Simulation summary

CoO6PtRh2 (R3)
functional: r²SCAN+U
crystallographic density D_x: 8.67 g/cm3
formation energy with respect to competing phases: 89 meV atom⁻¹

F6PRb (R-3)
functional: GGA-PBE
crystallographic density D_x: 2.86 g/cm3
formation energy with respect to competing phases: -184 meV atom⁻¹
E_coh: 4.19 eV/atom